Crystal; Space group; Case; Functional; Remark; Result
alpha-GeSe; No. 62; Ge-site Er; HSE06 + a hydrogenic model with r2SCAN's band mass; "this method missed its lab check; 4f levels left out"; "(1+/0) level relative to the valence band maximum 1.36 eV; (1+/0) level's depth below the conduction band minimum 0.01 eV"
Cr-doped rocksalt GaN with 25% of the cation sites substituted; -; unstressed, disorder represented by a single Ga36Cr12N48 quasirandom cell; HSE06 on r2SCAN+rVV10 geometries; "the same calculation in r2SCAN+rVV10 missed its lab check; a structure has almost no gap, so the k-mesh may be too coarse; an electronic state is unsure"; total energy relative to the wurtzite structure 358.3 meV per formula unit
Y2O3 (bixbyite), (111) surface, no adsorbates; -; reaction YCl3(THF)* + THF(g) → YCl3(THF)2* at a top Y atom (originally bonded to 5 O), 1.94 nm² slab cell; HSE06-D3(BJ)//r2SCAN+rVV10; "not checked against measurements; a state may be metastable"; ligand uptake energy (negative = exothermic) -0.57 eV
abstraction reaction Al(CH3)2Cl + O → Al(CH2)(CH3)Cl + OH in the gas phase; -; -; transition-state theory with Eckart tunneling on ωB97M-V//ωB97X-D3(BJ); "in ωB97M-V at 300 °C it's limited by collisions, so only an upper bound; overstated, as the saddle lies below the reactants; the pair may be trapped as a complex"; "base-10 logarithm of the high-pressure-limit probability of reaction per collision at 100 °C 0.0; base-10 logarithm of the high-pressure-limit probability of reaction per collision at 200 °C 0.0; base-10 logarithm of the high-pressure-limit probability of reaction per collision at 300 °C 0.0; base-10 logarithm of the high-pressure-limit probability of reaction per collision at 400 °C 0.0"